Computed values

According to DFT-PBEsol, the band of the Si-Cl stretch of Cl bonded to Si (one mode per cell) at the reacting site before the step SiH2Cl* → SiH* + HCl(g) (at two bonded surface atoms (Si-SiH2Cl and Si-H)) on Si(110) surface with all other sites capped by H (simulation cell of 1.3 nm²) has a harmonic wavenumber of 521 cm-1.
According to r2SCAN+rVV10, the band of the symmetric C-H stretch of CH3 bonded to C (one mode per cell) at the reacting site after the step O-H* + Si(nPr)(OMe)3 → O-Si(nPr)(OMe)2* + MeOH on amorphous SiO₂ slab bearing 4.1 OH per square nanometer of surface (simulation cell of 1.5 nm²) (remark: such values missed their lab check in r2SCAN+rVV10; one small patch, and a learned potential made the glass; the product may have lower forms) has a harmonic wavenumber of 3017 cm-1, an anharmonic wavenumber (Morse estimate) of 2888 cm-1 and a harmonic wavenumber with D in place of H of 2167 cm-1.